1. reaction ScCp2Cl* → ScCpCl* + (Cp)* on Al/Sc-terminated Al3Sc(111) precovered with 10.3 Sc per nm², lateral cell area: 2.03 nm²: rev-vdW-DF2 (remark: the program warned about an electronic state; DFT didn't follow the whole path) stretched Sc-C bond length in the TS geometry (bond breaking) 2.47 angstrom, magnitude of the TS imaginary frequency with the slab atoms held fixed 122 cm^-1, zero-point energy correction to the forward activation energy -0.12 eV